Simulation summary

Sc2CSe (space group R-3m) | r²SCAN+rVV10 | mean atomic volume 16.2 Å³/atom
Cu2O(SeO4) (space group C2/m) | r²SCAN+rVV10 | largest atom-resolved magnetic moment 0.64 μB | spontaneous magnetization 0.00 T | energy of the lowest non-ferromagnetic order relative to the ferromagnetic state -15 meV per magnetic atom